Pt1 S1 Se3 Zr1 (space group Cm) | r²SCAN+D3(BJ) | average distance between Zr and its 6 nearest neighbours 2.645 Å
Te4 Ti1 Zr1 (space group P2/m) | r²SCAN+D3(BJ) | average distance between Zr and its 6 nearest neighbours 2.879 Å
K2 O6 Ti1 Zr1 (space group P2/m), periodic 2/2 multilayer | HSE06 | average distance between Zr and its 6 nearest neighbours 2.102 Å | average distance between Ti and its 6 nearest neighbours 2.002 Å
Hf1 O6 Pb2 Zr1 (space group Amm2), periodic 1/1 multilayer | r²SCAN | average distance between Zr and its 6 nearest neighbours 2.101 Å